crystal  space group  system  theory  remark  result
Fe₅GaP  P4/mmm, tetragonal  neutral gallium-on-phosphorus antisite defect, 28-atom cell  OFR2  -  density of states within about 0.4 eV of the Fermi level 0.586 states/eV per atom; spin polarisation near the Fermi level -60.04 %; net spin moment of the cell 42.01 μB; largest spin moment on one atom 2.328 μB
LaY2ScP4  P2/m  neutral Sc vacancy, 32-atom cell  r2SCAN  -  density of states within about 0.4 eV of the Fermi level 0.349 states/eV per atom
LaRh₆Si₄  P6̄m2, hexagonal  arsenic-on-silicon substitution (8-fold site), 1 in 12  r²SCAN+SOC  -  density of states within about 0.4 eV of the Fermi level 0.353 states/eV per atom
Ti2RhCo5  I4/mmm  -  PBEsol  -  density of states within about 0.4 eV of the Fermi level 1.363 states/eV per atom
Ru₂CoPtAl₄  Cmmm, orthorhombic  -  LDA  -  density of states within about 0.4 eV of the Fermi level 0.463 states/eV per atom; largest spin moment on one atom 0.001 μB
Sr2CaPt7Si2  C2/m  neutral Si vacancy, 36-atom cell  HSEsol  -  density of states within about 0.4 eV of the Fermi level 0.256 states/eV per atom
HfTi₂Ga₂  P4/mbm, tetragonal  mercury-on-gallium substitution, 25% Hg  HSE06  -  density of states within about 0.4 eV of the Fermi level 0.699 states/eV per atom
Sr2Pd3GaGe4  C222  -  PBEsol  -  density of states within about 0.4 eV of the Fermi level 0.424 states/eV per atom
A15 V3Pd  Pm-3n  -  mBEEF  -  density of states within about 0.4 eV of the Fermi level 1.277 states/eV per atom
LaNiN  P4₂/mmc, tetragonal  oxygen-on-nitrogen substitution, 1 in 8  r²SCAN+rVV10  -  density of states within about 0.4 eV of the Fermi level 0.474 states/eV per atom
ScU₃Co₆Ge₂  P3m1, trigonal  -  r2SCAN  doubtful  density of states within about 0.4 eV of the Fermi level 0.953 states/eV per atom; spin polarisation near the Fermi level 30.89 %; largest spin moment on one atom 1.751 μB; energy of mixing from U2Co3Ge and Sc2Co3Ge in the P63/mmc structure 21.80 meV/atom
RhPdGa  I4mm  -  r2SCAN  -  density of states within about 0.4 eV of the Fermi level 0.608 states/eV per atom
Y₈Ge₃SbTe₄  R3̄m, rhombohedral  neutral tellurium-on-germanium antisite defect, 32-atom cell  PBEsol  -  density of states within about 0.4 eV of the Fermi level 0.276 states/eV per atom
Pd₃AuP₈  R3̄, rhombohedral  sulfur-on-phosphorus substitution (next to 1 P and 3 Pd), 3.12% S  vdW-DF-C09  -  density of states within about 0.4 eV of the Fermi level 0.366 states/eV per atom
PdNiGe  P4/nmm, tetragonal  gallium-on-nickel substitution, 12.5% Ga  r2SCAN  -  density of states within about 0.4 eV of the Fermi level 0.407 states/eV per atom
MgTaRh₂  P4/mmm, tetragonal  niobium-on-tantalum substitution, 1 in 8  AM05  -  density of states within about 0.4 eV of the Fermi level 0.621 states/eV per atom